Simulation summary

We ran rev-vdW-DF2 on N/Ti-terminated TiN(100) with adsorbed CHCHC (remark: this method missed its lab check) and found that its formation energy w.r.t. CH<sub>4</sub>(g) + H<sub>2</sub>(g) is 5.18 eV.
We ran LAK + defect scattering theory on C<sub>Si</sub> in cobalt monosilicide (CoSi) in P2<sub>1</sub>3, No. 198 (remark: not checked against measurements; only the initial slope, as a whole at.% may add far less; may not be converged with the cell's size) and found that its specific residual resistivity (dilute limit) is 86.6 μΩ cm per at.%.